Simulation summary

MnPtGa (F-43m) by r2SCAN → formation energy from the elements -0.5 eV atom⁻¹
Zn3Fe2Al4Te12 (P1) by r2SCAN+rVV10 → formation energy from the elements -0.4 eV atom⁻¹
CsNa3TiS4 (P-43m) by HSEsol → formation energy from the elements -1.4 eV atom⁻¹
Cu2NbO4F (P2_1/c) by r2SCAN → formation energy from the elements -1.8 eV atom⁻¹
In2SiTe5 (P2_1) by r2SCAN+rVV10 → formation energy from the elements -0.3 eV atom⁻¹
BaMgZnP2 (Pnma) by r2SCAN → formation energy from the elements -0.9 eV atom⁻¹
FeGeTe3 (Pca21) by r2SCAN+rVV10 → formation energy from the elements 0.0 eV atom⁻¹
Ga2MoSe6 (P1) by r2SCAN+rVV10 → formation energy from the elements -0.6 eV atom⁻¹